formula & space group & system & functional & remark & isotropic part of the ²⁹Si hyperfine tensor [MHz] & ²⁹Si anisotropic hyperfine parameter b (with A∥ = a + 2b) [MHz] \\
\hline
diamond cubic Si & Fd-3m & Al on Si's site next to Au on Si's site, charge 0, spin 1, about C3v symmetry, nucleus: Si with 4 Si at 2.36 to 2.37 Å, 5.78 Å from the atom with the most spin, mean of 3 alike & r²SCAN on HSE06 geometries & the ground state is unsure; the isotropic part lacks core polarization & -6.33 & -1.49 \\
3C-SiC & F-43m & Ga on Si's site, 3C polytype, charge 0, spin 1/2, about C3v symmetry, nucleus: Si with 4 C at 1.86 to 1.90 Å, 1.86 Å from the atom with the most spin, mean of 3 alike & PBEsol on HSE06 geometries & the isotropic part lacks core polarization & 9.47 & -0.63 \\